Q: What does LAK on r2SCAN geometries give for a Ga atom (bonded to 5 O; 3.78 Å from the defect) at an O vacancy holding one H (charge -1; as H on metal; the missing O was bonded to 1 In and 2 Ga; nearest metals Ga at 1.3 Å, Ga at 1.8 Å, In at 2.4 Å, Ga at 3.1 Å and Ga at 3.6 Å) in non-crystalline In-Ga oxide of metal composition In:Ga = 1:5 (remark: such values missed their lab check; a learned potential made the glass; the structure isn't a minimum in HSE06; it may ionize in a larger cell; metals trap two of the electrons, and in HSE06 such forms are almost never as stable as charge +1)?
A: The ⁷¹Ga C_Q is 9.4 MHz.

Q: What does HSE06 on r2SCAN geometries give for a Ga atom (bonded to 5 O; to 6 O without the defect; 2.21 Å from the defect) at an O vacancy holding two H (charge +2; as one H on metal and a hydroxyl; the missing O was bonded to 1 In, 1 Ga and 2 Zn; nearest metals Zn at 1.9 Å, Zn at 2.0 Å, Ga at 2.2 Å, In at 2.4 Å and Ga at 3.5 Å) in amorphous In-Ga-Zn-O (In:Ga:Zn = 1:4:1) (remark: such values missed their lab check; a learned potential made the glass; the structure isn't a minimum in HSE06)?
A: The ⁷¹Ga C_Q is 8.5 MHz.

Task: estimate the HSE06 on r2SCAN geometries result for a Ga atom (bonded to 4 O at 1.83 to 1.86 Å) in non-crystalline Ga-Zn oxide of metal composition Ga:Zn = 5:1 (no defects, quench #8) (remark: such values missed their lab check; a learned potential made the glass).
Answer: ⁷¹Ga C_Q 10.4 MHz

Task: estimate the LAK on r2SCAN geometries result for a Ga atom (bonded to 4 O; 3.88 Å from the defect) at an O vacancy holding two H (charge 0; as two H on metals; the missing O was bonded to 1 In and 2 Ga; nearest metals Ga at 2.0 Å, Ga at 2.2 Å, In at 2.3 Å, Ga at 2.8 Å and Ga at 3.5 Å) in non-crystalline In-Ga oxide of metal composition In:Ga = 1:2 (remark: such values missed their lab check; a learned potential made the glass).
Answer: ⁷¹Ga C_Q 11.2 MHz

Q: What does HSE06 on r2SCAN geometries give for a Ga atom (bonded to 4 O at 1.81 to 1.91 Å) in non-crystalline Ga-Zn oxide of metal composition Ga:Zn = 2:1 (no defects, quench #8) (remark: such values missed their lab check; a learned potential made the glass)?
A: The ⁷¹Ga C_Q is 19.3 MHz.

Task: estimate the r²SCAN result for a Ga atom (neighbours O at 1.82, 1.90, 1.98 and 2.25 Å; H at 1.67 Å; nearest metal Zn at 2.87 Å; 1.67 Å from the defect) at an O vacancy holding two H (charge 0; as two H on metals; the missing O was bonded to 2 Ga and 1 Zn; nearest metals Ga at 1.8 Å, Zn at 2.0 Å, Zn at 3.0 Å, Zn at 3.1 Å and Ga at 3.2 Å) in non-crystalline Ga-Zn oxide of metal composition Ga:Zn = 1:1 (remark: such values missed their lab check; a learned potential made the glass; includes a lasting rearrangement of the glass).
Answer: ⁷¹Ga C_Q -16.1 MHz and asymmetry parameter η of the electric field gradient tensor 0.57